First-principles data

crystal & symmetry & case & method & remark & result \\
\hline
formation of [Fe(C2H8N2)3]³⁺ from [Fe(C2H8N2)2(H2O)2]³⁺ and C2H8N2 in aqueous solution with release of 2 H2O & - & ligand, in any protonation state: ethylenediamine & r2SCAN-D4/SMD//B3LYP-D4 with 12 explicit outer waters & the same calculation in ωB97M-V/SMD missed its lab check; the method's mean absolute error on like measurements is 2.9 log units; a structure keeps a stray imaginary mode & binding constant expressed as log10 K at 25 °C 10.6 \\
Co substituting for Al at the coincidence interface of Al-terminated θ-CuAl2(001) with O-terminated α-quartz SiO2(0001) & - & one solute atom per 1.08 nm², matched at 3:5 surface cells, rotated by 15°, SiO2 strained by 3.5% and -0.4% & r2SCAN & not checked against measurements; an idealized interface, with no sites tried inside the SiO2; the partner has distorted; the fracture surfaces are metastable; may depend strongly on the coverage; the conductor would break within itself first; the bare oxygen-rich face may have a lower form & ΔEFS of a substitutional solute, bulk CuAl2 site to CuAl2 fracture surface (negative if bound) -0.35 eV \\
H-covered 4H-SiC(0001) face (H:Si = 1:1 in the top layer) after 9.2 H per nm² are replaced by Br & - & periodic surface cell, 0.98 nm² in area & r2SCAN+rVV10 & a rebuilt layer, which a real surface needn't reach; from a provisional projection; on the hexagonally stacked one of this polytype's two terraces & mean ICOHP in the starting surface of the silicon–carbon back bonds that remain intact, surface Si subsequently bonded to 1 added Br -7.02 eV; back-bond strength as mean ICOHP after modification, intact Si–C bonds of surface Si bonded to 1 added Br -7.05 eV \\
rocksalt Al0.75Sc0.25N co-doped with 4.17% Hf on the cation sublattice and 4.17% C on the anion sublattice & - & σ = 0, single SQS configuration, Al34Sc12Hf2C2N46 & r2SCAN+rVV10 & - & average volume per cation 18.62 Å³ \\
a-In–Ga–Zn–O with cation ratio In:Ga:Zn = 3:1:1 & - & O atom (bonded to 2 In and 2 Ga; 2.50 Å from the defect) at an O vacancy with one H 2.8 Å away (charge -1; as H on metal; the missing O was bonded to 3 In and 1 Ga; the metals nearest to the vacant site are Ga at 1.4 Å, In at 2.0 Å, In at 2.5 Å, In at 3.6 Å and Ga at 3.9 Å) & LAK on r2SCAN geometries & such values missed their lab check; a learned potential made the glass; metals trap two of the electrons, and in HSE06 such forms are almost never as stable as charge +1 & C_Q(¹⁷O) 2.29 MHz \\
Mg (magnesium) & P63/mmc, hexagonal & cleavage along the (0001) plane, interlayer spacing 2.57 Å at the cleavage plane & RPBE on rescaled r2SCAN geometries & not checked against measurements & relaxed W_sep (1×1 cell, total for the two surfaces) 0.986 J/m2; unrelaxed work of separation (both surfaces combined) 0.988 J/m2; ideal cleavage strength (rigid separation, estimated at the opening where the r2SCAN stress peaks) 6.20 GPa \\
SiH2I adsorbed on Si-terminated C54-TiSi2(111) precovered with 10.3 CH3 per nm² & - & 1.36 nm² cell & rev-vdW-DF2 & the surface itself rearranges; the layer has a lower arrangement that the search missed; may include a further rebuilding of the surface & net charge of the adsorbed species by Bader analysis -0.26 e; highest harmonic vibrational frequency of the adsorbate 2135 1/cm \\
TaAl3 (tantalum trialuminide) & I4/mmm, tetragonal & D0₂₂, uniaxial tension along [111], other stresses relaxed & r2SCAN & - & transverse strain along [1-10] at 1% tensile strain -0.1 %; transverse strain along [1-10] at 2.5% tensile strain -0.3 %; transverse strain along [1-10] at 5% tensile strain -0.5 %; transverse strain along [1-10] at 7.5% tensile strain -0.7 %; transverse strain along [1-10] at 10% tensile strain -0.8 %; transverse strain along [1-10] at 12.5% tensile strain -1.1 % \\
Mo on Al's site near the interface of amorphous Al2O3 on monolayer MoS2 & - & 2.9 Å into the amorphous Al2O3 from interface 1, at a site bonded to 4 O & r2SCAN+rVV10 & one site in one model; one charge is only metastable; the glass itself may hold the carrier; the same calculation in HSE06 missed its lab check & trap energy above the valence band of 1L MoS2, +3/+2 transition -0.09 eV \\
amorphous Al2O3 with 7.2 F per nm² & - & Si atom (bonded to H and 3 C) of intact adsorbed SiHMe3, coverage 0.90 per nm² & HSE06 ΔSCF on r2SCAN+rVV10 geometries & its lab check passed, but had no case like this; one small patch, and a learned potential made the glass; the surface is metastable, as it has a lower form & Si 2p3/2 core-level binding energy (CLBE, from the surface's pre-adsorption vacuum level, aligned to one measured peak) 107.04 eV \\
HfO2 & Pca21 & interstitial O, net spin 0 μB at charge 0 and 1 μB at charge -1 & HISS & a lower electronic state was found; one charge is never the lowest (negative U); such barriers missed their lab check, and real ones can be far lower & Eb,p (classical, CC diagram, q = -1 before capture) 0.00 eV \\
uncovered, distorted (100) face of TaN in its cubic phase & - & N atom (bonded to 2 C and Hf, and to Ta of the surface; N-C 1.47 to 1.48 Å, N-Hf 2.13 Å, N-surface Ta 2.37 Å) of intact adsorbed Hf(NEtMe)4, coverage = 0.65/nm2 & r2SCAN ΔSCF on r2SCAN+rVV10 geometries & its lab check passed, but had no case like this; the thin slab distorts; the surface is metastable, as it has a lower form; the slab is probably too thin, so it may be 0.4 eV off; the hole is probably overscreened in this small cell & N 1s binding energy (referenced to the Fermi level, calibrated to one measured line) 399.80 eV; N 1s core-level shift with respect to the substrate line 1.37 eV; final-state contribution to the N 1s core-level shift relative to the substrate peak 1.16 eV \\
H in-diffusion at the ferromagnetic Ni(100) surface & - & hydrogen coverage 1.8 nm⁻², from the most favorable site on the surface to the most favorable one at most 2.15 Å beneath it, neglecting quantum tunneling & rev-vdW-DF2 + harmonic transition-state theory & this method missed its lab check & log₁₀[k(200 °C)/s⁻¹] 1.1; log₁₀[k(300 °C)/s⁻¹] 3.1; log₁₀[k(400 °C)/s⁻¹] 4.6 \\
NH3* on Al/Ru-terminated RuAl(110) & - & - & r2SCAN+rVV10//rev-vdW-DF2 & the same calculation in rev-vdW-DF2 missed its lab check on binding energies; the slab's lower magnetic state isn't used & adsorption Gibbs free energy ΔG_ads(T, p) at T = 200 °C and p = 10 Pa, harmonic approximation -0.05 eV; adsorption Gibbs free energy ΔG_ads(T, p) at T = 300 °C and p = 10 Pa, harmonic approximation 0.16 eV; adsorption Gibbs free energy ΔG_ads(T, p) at T = 400 °C and p = 10 Pa, harmonic approximation 0.37 eV \\
Ta2C & P-3m1 & interstitial Au & r2SCAN & not checked against measurements & dissolution energy of Au, referenced to bulk Au 7.13 eV \\
NH3(ads) → NH2(ads) + H(ads) on Ru(10-15) at a PhEt precoverage of 1.8 nm⁻² & - & 1.69 nm² cell, PhEt: ethylbenzene & rev-vdW-DF2 & this method missed its lab check on clean surfaces' barriers & forward barrier Ea,fwd, referenced to the adsorbed reactant 1.05 eV; reverse Ea relative to isolated adsorbed products 1.80 eV \\